Computed values

Within r2SCAN, Pd2Si4Y3 (space group C2/m) is found to have a Si–Si nearest-neighbor distance of 2.35 Å, a Pd–Si nearest-neighbor distance of 2.36 Å, an Y–Si nearest-neighbor distance of 3.08 Å and an Y–Pd nearest-neighbor distance of 3.10 Å.